{"formula": "TiAl", "sg": "P4/mmm, no. 123", "case": "interstitial B diffusion, rate-limiting transition state for 3D diffusion, B with 3 Al and 3 Ti neighbors", "xc": "r²SCAN", "remark": "run without spin, though r2SCAN would give the crystal moments", "lower vibrational energy ħω of B perpendicular to the migration path (host atoms fixed) [meV]": 53, "vibrational quantum of B for the higher of two modes orthogonal to the reaction coordinate (rigid host) [meV]": 106}
{"formula": "TiAl3", "sg": "I4/mmm, no. 139", "case": "boron trapped by the titanium vacancy, B coordination: 5 Al + 3 Ti, off-lattice host Al", "xc": "r²SCAN", "lowest of the three local vibrational mode energies of B (host atoms fixed) [meV]": 14, "ħω_2 of B in the frozen host (ω1 ≤ ω2 ≤ ω3) [meV]": 32, "energy of the highest of the three local vibrational modes of B in a frozen host lattice [meV]": 78}
{"formula": "Al3Sc", "sg": "Pm-3m, no. 221", "case": "interstitial B diffusion, rate-limiting transition state for 3D diffusion, B with 4 Al and 2 Sc neighbors", "xc": "r²SCAN", "lower vibrational energy ħω of B perpendicular to the migration path (host atoms fixed) [meV]": 52, "vibrational quantum of B for the higher of two modes orthogonal to the reaction coordinate (rigid host) [meV]": 105}
{"formula": "WSi2", "sg": "I4/mmm, no. 139", "case": "interstitial B diffusion, highest saddle point for 3D diffusion, B coordinated by 2 Si and 2 W, host Si displaced from lattice sites", "xc": "r²SCAN", "lower vibrational energy ħω of B perpendicular to the migration path (host atoms fixed) [meV]": 67, "vibrational quantum of B for the higher of two modes orthogonal to the reaction coordinate (rigid host) [meV]": 115}